Simulation summary

Calculations on a Si vacancy with added 2 H near the interface of SiO2 on Si(001) (model 2) (2.7 Å into the Si from interface 1) with r2SCAN (remark: one site in one model; includes a wider rearrangement of the stack; not checked against measurements) yield a binding energy (positive if bound) relative to 2 separate atoms of interstitial H 7.0 Å into the Si (Fermi level at the VBM of Si) of 3.53 eV, a binding energy (positive if bound) relative to 2 separate atoms of interstitial H 7.0 Å into the Si (Fermi level at mid-gap of Si) of 4.27 eV and a binding energy (positive if bound) relative to 2 separate atoms of interstitial H 7.0 Å into the Si (Fermi level at the CBM of Si) of 3.79 eV.